First-principles data

GGA-PBE run on cubic ordered Ta₀.₇₅Nb₀.₂₅C (space group Pm-3m) finished: K_0 = 319 GPa